Task: estimate the PBE+D4 result for the (11-20) surface of AlGaO3 in R3c (9.7 Å film) (remark: doubtful: it includes the strain energy of another functional's geometry).
Answer: specific surface energy 2.05 J/m2